Computed values

Calculations on a sheet of beta-gallium selenide (1 ML) with LDA yield an electron affinity of 3.91 eV. Experimentally, GaSe (phase not stated) has an electron affinity of 3.35 eV.

Calculations on the (11-20) surface of Cd2STe (P3m1) (4.3 Å film) with r2SCAN yield an electron affinity of 3.27 eV.

Calculations on a (110)-oriented surface of YSc$_{2}$In$_{2}$N$_{5}$ (yttrium scandium indium nitride) (I4mm) (film thickness 7.0 Å) with PBE yield an electron affinity of 3.46 eV.

Calculations on the (11-20) surface of wurtzite AlP (P63mc) (15.5 Å film) with PBEsol+D3(BJ) yield an electron affinity of 3.89 eV.

With r2SCAN+rVV10, we obtain for a sheet of GeSiP$_{2}$ an electron affinity of 3.98 eV.

With PBE+D3(BJ), we obtain for a sheet of HfPt2SSe5 (Cm) (2 layers) (remark: doubtful: the cells may differ in a second way, such as a distortion that only some of them made, so their differences needn't come from the stated change) an electron affinity of 4.70 eV.

With LDA, we obtain for a sheet of aluminum nitride an electron affinity of 2.10 eV.

Calculations on the (001) surface of MgTa2O6 (P42/mnm) (4.6 Å film) with PBEsol yield an electron affinity of 5.82 eV.

With HSE06@PBE, we obtain for a (11-20)-oriented surface of wurtzite gallium phosphide (P6$_{3}$mc) (film thickness 5.7 Å) an electron affinity of 4.35 eV. As measured, GaP (cubic, F-43m) has an electron affinity of 4 eV.

Calculations on a sheet of TiSnS$_{4}$ (titanium tin sulfide) (P2/m) (1 ML) with PBE+D3(BJ) yield an electron affinity of 6.28 eV.

With HSE06@PBE, we obtain for the (001) surface of monoclinic ZrO2 (P21/c) (5.2 Å film) an electron affinity of 2.41 eV. As measured, ZrO2 (phase not stated) has an electron affinity of 2.4 eV.

Calculations on a (110)-oriented surface of rock-salt cesium chloride (film thickness 12.5 Å) with HSE06+D3(BJ) yield an electron affinity of 1.12 eV.

Calculations on the (110) surface of rock-salt RbH (Fm-3m) (6.3 Å film) with r2SCAN+rVV10 yield an electron affinity of 0.74 eV.

With PW91, we obtain for the (11-20) surface of wurtzite CdS (P63mc) (10.3 Å film) an electron affinity of 4.33 eV. Measurements on CdS (P63mc) find an electron affinity of 4.5 eV.

Calculations on a (11-20)-oriented surface of Mg$_{2}$CdZnO$_{4}$ (magnesium cadmium zinc oxide) (R3m) (film thickness 7.8 Å) with PBE+D3(BJ) yield an electron affinity of 4.33 eV.

With HSE06@PBE, we obtain for a (001)-oriented surface of Na$_{4}$OBr$_{2}$ (I4/mmm) (film thickness 21.8 Å) an electron affinity of 1.65 eV.

With r2SCAN+rVV10, we obtain for a sheet of BiSbSe$_{3}$ (R3m) (2 ML) (remark: doubtful) an electron affinity of 5.07 eV.

Calculations on the (110) surface of zinc-blende BeS (F-43m) (5.2 Å film) with WC yield an electron affinity of 2.42 eV.

With LAK, we obtain for a (11-20)-oriented surface of bismuth antimonide (R3m) (film thickness 6.7 Å) an electron affinity of 4.19 eV.

With PBE, we obtain for the (11-20) surface of InGa2As3 (P3m1) (4.2 Å film) an electron affinity of 3.69 eV.

With HSE06@PBE, we obtain for the (100) surface of SnSi2Ge3 (I-4m2) (8.2 Å film, hydrogen-capped) an electron affinity of 3.24 eV.

Calculations on the (10-10) surface of NaLi2H3 (P-3m1) (10.5 Å film) with LDA yield an electron affinity of 1.09 eV.

Calculations on a (11-20)-oriented surface of Cd$_{2}$SeTe (P3m1) (film thickness 11.3 Å) with WC yield an electron affinity of 4.07 eV.

Calculations on a (11-20)-oriented surface of InGaSb$_{2}$ (indium gallium antimonide) (P3m1) (film thickness 6.7 Å) with PBE yield an electron affinity of 4.21 eV.